formula  symmetry  system  method  remark  result
MgO  Fm-3m  recoiling O atom, bonded to 6 Mg, 184-atom cell at 0 K, kicked along [0.63 1 -0.58], 40° from pointing at a bonded neighbour, on a line that passes 0.9 Å from the Mg atom 3.5 Å ahead  r²SCAN molecular dynamics  -  maximum displacement of the primary knock-on atom after a recoil of 88.7 eV 7.28 Å
gas-phase reaction [GaMe2I]2 → 2 GaMe2I  -  -  a collision-limit estimate on ωB97M-V//PBE0-D3(BJ)  not checked against measurements  maximum possible log10 k∞ at 400 °C, k∞ in s⁻¹ 12.0